DFT results

compound; space group; method; me* [m₀]
Rb4YNp3O12; Im-3m; r2SCAN; 2.70
barium erbium zinc oxide (Ba5Er8Zn4O21); I4/m; r2SCAN; 2.20